Computed values

LuGa₂Al₂ (I4/mmm) was studied in DFT-PBEsol, where its density of states within about 0.2 eV of the Fermi energy equals 0.375 states/eV per atom, its elastic stiffness constant C11 equals 91.85 GPa, its elastic stiffness constant C12 equals 94.37 GPa, its elastic stiffness constant C13 equals 60.78 GPa, its elastic stiffness constant C33 equals 123.2 GPa and its elastic stiffness constant C44 equals 0.79 GPa. LaZr2Pb (Cmcm) was studied in DFT-HSE06, where its density of states within about 0.2 eV of the Fermi energy equals 0.600 states/eV per atom. Within TPSS, ordered LaAs₀.₈P₀.₂ (R3̄m) is found to have a density of states within about 0.2 eV of the Fermi energy of 0.099 states/eV per atom. Within DFT-r2SCAN, MgInSnSb (P4mm) is found to have a density of states within about 0.2 eV of the Fermi energy of 0.343 states/eV per atom and a mean Fermi velocity ⟨vF⟩ of 9.573 10⁵ m/s.